With optB86b-vdW, we obtain for B2 IrAl (Pm-3m) (-1.5% biaxial strain in the (001) plane) (remark: doubtful) a Fermi velocity averaged over the Fermi surface of 3.835 10⁵ m/s.

With PBE, we obtain for B2 LiAg (remark: doubtful) a Fermi velocity averaged over the Fermi surface of 8.930 10⁵ m/s.

Calculations on Ru3Mo (P4/mmm, #123) (on the lattice of W3Mo) with AM05 (remark: doubtful) yield a Fermi velocity averaged over the Fermi surface of 2.582 10⁵ m/s.

With LDA, we obtain for α-Ta2C (P-3m1) (at 9 GPa) (remark: doubtful) a Fermi velocity averaged over the Fermi surface of 4.011 10⁵ m/s.

With WC+SOC, we obtain for NiTe (P6_3/mmc, #194) (on the lattice of PdTe) a Fermi velocity averaged over the Fermi surface of 4.217 10⁵ m/s and a maximum site-projected spin moment of 0.000 μB.

With PBEsol, we obtain for B2 PdCu (Pm-3m, #221) (-1% uniaxial strain along [110]) a Fermi velocity averaged over the Fermi surface of 3.675 10⁵ m/s, an isotropically averaged Drude plasma energy of 6.018 eV, an orientationally averaged ρλ figure of merit of 8.407 10⁻¹⁶ Ω m², an E(ε) − E(0) of 0.521 meV per atom and a stress along the uniaxial loading direction (positive for tension) of -1.202 GPa.

Calculations on Ba (Im-3m, #229) (at 6 GPa) with LDA (remark: doubtful) yield a Fermi velocity averaged over the Fermi surface of 4.977 10⁵ m/s.

Calculations on L12 Ni3Si with r²SCAN yield a Fermi velocity averaged over the Fermi surface of 1.563 10⁵ m/s.

With RPBE, we obtain for D022 VAl3 (I4/mmm, #139) (+2% biaxial strain in the (001) plane) a Fermi velocity averaged over the Fermi surface of 2.106 10⁵ m/s.

With PBEsol, we obtain for rock-salt InP (Fm-3m) (remark: doubtful) a Fermi velocity averaged over the Fermi surface of 7.485 10⁵ m/s.

Calculations on NiAl3 (P-6m2, #187) with PBE (remark: doubtful) yield a Fermi velocity averaged over the Fermi surface of 6.009 10⁵ m/s.

Calculations on LiMg (P-6m2) with PBEsol (remark: doubtful) yield a Fermi velocity averaged over the Fermi surface of 8.119 10⁵ m/s.

With r²SCAN, we obtain for L12 ScGa3 (on the lattice of ScAl3) (remark: doubtful) a Fermi velocity averaged over the Fermi surface of 6.403 10⁵ m/s.

With PBE, we obtain for CrB-type CaSi (Cmcm) (remark: doubtful) a Fermi velocity averaged over the Fermi surface of 3.436 10⁵ m/s.

Calculations on TiNbMoAl (F-43m, #216) with PBEsol yield a Fermi velocity averaged over the Fermi surface of 2.220 10⁵ m/s, a G_VRH of 50.22 GPa, an E_VRH of 137.6 GPa, an elastic stiffness constant C11 of 218.1 GPa, an elastic stiffness constant C12 of 155.2 GPa and an elastic stiffness constant C44 of 68.75 GPa.

Calculations on Ru2GeHf (P4/mmm) with LDA yield a Fermi velocity averaged over the Fermi surface of 2.822 10⁵ m/s.

Calculations on CsCl-type PdMg with PBE (remark: doubtful) yield a Fermi velocity averaged over the Fermi surface of 6.213 10⁵ m/s.

With PBEsol, we obtain for NiAgIr2 (P4/mmm, #123) (on the lattice of NiAgCu2) (remark: doubtful) a Fermi velocity averaged over the Fermi surface of 3.359 10⁵ m/s.

Calculations on Lu (P63/mmc) (at 2 GPa) with r²SCAN (remark: doubtful) yield a Fermi velocity averaged over the Fermi surface of 3.196 10⁵ m/s.

With PBEsol, we obtain for L12 Ag3In (-0.5% biaxial strain in the (001) plane) a Fermi velocity averaged over the Fermi surface of 12.04 10⁵ m/s, an isotropically averaged Drude plasma energy of 8.433 eV, an intraband plasma frequency ω_p (E ∥ ab) of 8.459 eV, a Drude ħω_p (c-axis component) of 8.381 eV, an orientationally averaged ρλ figure of merit of 9.054 10⁻¹⁶ Ω m² and a basal-plane resistivity scaling figure of merit (ρ_0λ) of 8.960 10⁻¹⁶ Ω m².

With PBEsol, we obtain for Ti2CuGa (P4/mmm) (on the lattice of Ti2CuAl) (remark: doubtful) a Fermi velocity averaged over the Fermi surface of 2.731 10⁵ m/s.

Calculations on L12 AuCu3 (Pm-3m) (at 12 GPa) with PBEsol (remark: doubtful) yield a Fermi velocity averaged over the Fermi surface of 8.358 10⁵ m/s.

Calculations on LiIr (P-6m2, #187) with PBEsol (remark: doubtful) yield a Fermi velocity averaged over the Fermi surface of 4.892 10⁵ m/s.

With r²SCAN, we obtain for HfAu2Zn (Fm-3m, #225) (remark: doubtful) a Fermi velocity averaged over the Fermi surface of 7.689 10⁵ m/s.